Calculated properties

## Ca₃NiMnO₆(112̄0) surface (R3̄c)
RPBE results
RPBE adsorption energy of O: 2.47 eV
RPBE adsorption energy of Cl: -0.96 eV
RPBE adsorption energy difference E_ads(O) − E_ads(Cl): 3.43 eV

## rhombohedral cadmium metastannate(0001) surface
r2SCAN+rVV10 results
γ_surf: 0.9 J/m2

## Cd₂PbAs₄(001) surface (Pnma)
r²SCAN results
WF: 4.7 eV

## Co₃AlSi₅ (C2/c)
r²SCAN results
heat of formation: -0.4 eV atom⁻¹

## Sr₂GaRuO₆(110) surface (C2/m)
r²SCAN results
γ_surf: 1.4 J/m2

## chalcopyrite AuInSe₂
r²SCAN results
volume: 28 Å³ per atom

## Mn5Ir (Cmmm), (131) surface
r²SCAN results
WF: 4.7 eV

## CsLiSe (P4/nmm)
r²SCAN results
heat of formation: -1.4 eV atom⁻¹

## Cd₈Al₈Sb₈Te₇Se (P1)
HSEsol results
heat of formation: -0.4 eV atom⁻¹

## TlSbO₃ (R3̄)
r²SCAN results
ρ: 6.79 g/cm^3
formation energy ΔE_cp relative to the most competing phases: -101 meV per atom
cohesive energy per atom: 4.03 eV atom⁻¹

## Rb₂LiPO₄ (Cmc2₁), H interstitial
the study of a defect (r2SCAN, against HSE06's band edges) results
defect formation enthalpy at mid-gap E_F under the growth conditions most favourable to the defect: 2.05 eV

## Zn₁₆GeSi₁₆Sb₃₁ (C2)
HSEsol results
total magnetic moment per atom: 0.0 Bohr magnetons per atom